DFT results

Cu (110) contact to ScAlO3 (100) / r2SCAN+rVV10 with HSE06 band edges (remark: this method failed a lab check: a barrier's change between two metals on one substrate) / Schottky barrier Φn: 2.35 eV / Schottky barrier Φp: 4.18 eV
Ar (100) grown on ZnGa2O4 (100) / r2SCAN+rVV10 / interface dipole potential step ΔV: -0.314 eV
Sr3V2O8 (01-15)/AlGaAs2 (100) [zincblende (110)] heterojunction, fit 2 / r2SCAN+rVV10 with HSE06 band edges / valence-band offset (Sr3V2O8 minus AlGaAs2): -3.83 eV / conduction-band offset (Sr3V2O8 minus AlGaAs2): -0.346 eV
BaNb7O9 (001) grown on Cu (100), fit 2 / r2SCAN+rVV10 / ideal work of separation: 1.44 J/m^2 / shortest interatomic distance across the interface: 2.56 Å / CPD: -1.75 eV
Si0.09375Ge0.84375Sn0.0625/Ge interface on Ge(001) / HSE06 with spin–orbit coupling / conduction-band offset (Ge minus Si0.09375Ge0.84375Sn0.0625): -0.00374 eV / valence-band offset (Si0.09375Ge0.84375Sn0.0625 minus Ge): 0.0403 eV / calculated band gap Eg of Si0.09375Ge0.84375Sn0.0625: 0.679 eV / calculated band gap Eg of Ge: 0.716 eV
Cmcm VB(111) on P4/nmm ZrSiS(001) / r2SCAN+rVV10 / ideal work of separation: 1.49 J/m^2 / shortest interatomic distance across the interface: 1.90 Å / CPD: -0.106 eV
TiN (100) contact to Be2C (111) / r2SCAN+rVV10 with HSE06 band edges (remark: this method failed a lab check: a barrier's change between two metals on one substrate) / Schottky barrier Φn: 1.34 eV / Schottky barrier Φp: 0.570 eV
Al (100) contact to NiSi3P4 (100) / r2SCAN+rVV10 with HSE06 band edges (remark: this method failed a lab check: a barrier's change between two metals on one substrate) / Schottky barrier Φn: 0.521 eV / Schottky barrier Φp: 0.391 eV
Cu2ZnGeSe4 (001)/MoSe2 (0001) heterojunction / r2SCAN+rVV10 with HSE06 band edges / valence-band offset (Cu2ZnGeSe4 minus MoSe2): 0.527 eV / conduction-band offset (Cu2ZnGeSe4 minus MoSe2): -0.0790 eV
P-3m1 La2O2Se(0001) on P63/mmc MoS2(0001) / r2SCAN+rVV10 / ideal work of separation: 0.414 J/m^2 / shortest interatomic distance across the interface: 3.01 Å / interface dipole potential step ΔV: -0.343 eV
Pa-3 MgTe2(100) on Fm-3m RbBr(100) / r2SCAN+rVV10 with HSE06 band edges / valence-band offset (MgTe2 minus RbBr): 1.46 eV / conduction-band offset (MgTe2 minus RbBr): -2.16 eV
MgCN2 (11-20) grown on B4C (010) / r2SCAN+rVV10 / shortest interatomic distance across the interface: 1.51 Å
HoTl (110) grown on Ba2HfS4 (001) / r2SCAN+rVV10 / shortest interatomic distance across the interface: 2.59 Å / interface dipole potential step ΔV: 1.51 eV
CdSnAs2 (100) grown on Ba2PdF6 (100) / r2SCAN+rVV10 / ideal work of separation: 0.410 J/m^2 / shortest interatomic distance across the interface: 2.16 Å / interface dipole potential step ΔV: -0.756 eV
PtCoO2 (0001) grown on CaZrO3 (010) / r2SCAN+rVV10 / shortest interatomic distance across the interface: 2.05 Å / interface dipole potential step ΔV: 1.18 eV
Pm-3m FeCo(110) on P31c Si3N4(10-10) / r2SCAN+rVV10 (remark: this method failed a lab check: work of separation) / ideal work of separation: 2.37 J/m^2
PdAs2 (110) grown on Po (110) / r2SCAN+rVV10 / ideal work of separation: 1.06 J/m^2 / shortest interatomic distance across the interface: 2.81 Å / CPD: 0.257 eV
film of Mo (110) on Sr2TiO4 (001) / r2SCAN+rVV10 / vertical distance across the interface: 2.44 Å
Al (111) contact to B (10-11), fit 2 / r2SCAN+rVV10 with HSE06 band edges (remark: this method failed a lab check: a barrier's change between two metals on one substrate) / Schottky barrier Φn: 1.53 eV / Schottky barrier Φp: 0.525 eV
film of Rh (111) on AlF3 (10−10) / r2SCAN+rVV10 / vertical distance across the interface: 2.58 Å
TaP (101) grown on Bi2O2S (110) / r2SCAN+rVV10 / shortest interatomic distance across the interface: 1.85 Å / interface dipole potential step ΔV: 0.834 eV
ZrSe3 (001)/Si (100) heterojunction, fit 3 / r2SCAN+rVV10 with HSE06 band edges / valence-band offset (ZrSe3 minus Si): 0.121 eV / conduction-band offset (ZrSe3 minus Si): -0.0478 eV
Cu (111) grown on LaSeF (0001) / r2SCAN+rVV10 / shortest interatomic distance across the interface: 2.39 Å / interface dipole potential step ΔV: 0.396 eV
P-43m Cu3NbSe4(110) on Pm-3m BaSnO3(110), fit 2 / r2SCAN+rVV10 / ideal work of separation: 1.14 J/m^2 / shortest interatomic distance across the interface: 1.93 Å / interface dipole potential step ΔV: 0.274 eV
SrGa4 (112) grown on CdZnTe2 (001) [zincblende (100)] / r2SCAN+rVV10 / shortest interatomic distance across the interface: 2.51 Å / interface dipole potential step ΔV: -0.362 eV
P6/mmm LaZn5(10-10) on Fm-3m Cu(100), fit 4 / r2SCAN+rVV10 / ideal work of separation: 2.76 J/m^2 / shortest interatomic distance across the interface: 2.35 Å / CPD: -0.427 eV
In2GeSe [No. 122] / hybrid DFT (HSE06) / n-type Fermi surface complexity factor Nv*K* from HSE06: 0.8 / HSE06 conduction-band effective mass in the light-mass direction: 0.04 mₑ / HSE06 electron effective mass along the heaviest direction: 0.04 mₑ / minimum vertical separation between the two lowest conduction bands near the CBM (HSE06): 1.55 eV / assured electron complexity factor (HSE06): 0.8 / assured electron DOS mass mde calculated with the HSE06 hybrid functional: 0.03 mₑ
Sr3SnO (110) grown on rhombohedral BaTiO3 (11-20) / r2SCAN+rVV10 / shortest interatomic distance across the interface: 2.49 Å / interface dipole potential step ΔV: -1.53 eV
WSTe/InSe heterobilayer / r2SCAN+rVV10 with HSE06 band edges (remark: this method failed a lab check: barrier for holes) / valence-band offset (InSe minus WSTe): -1.76 eV
Er on top of ZnTe (110) / r2SCAN with HSE06 band edges (remark: this method failed a lab check: a barrier's change between two contacts on one III–V crystal; this method failed a lab check: a barrier's change between two nitrides or other such compounds on Si or Ge; 4f levels left out) / Schottky barrier Φn: 0.603 eV / Schottky barrier Φp: 1.36 eV
Sn (110) grown on La2Hf2O7 (110), fit 2 / r2SCAN+rVV10 / shortest interatomic distance across the interface: 2.13 Å / interface dipole potential step ΔV: 1.59 eV
Ag3PS4 (100)/MgO (100) heterojunction / r2SCAN+rVV10 with HSE06 band edges / valence-band offset (Ag3PS4 minus MgO): 0.990 eV / conduction-band offset (Ag3PS4 minus MgO): -3.41 eV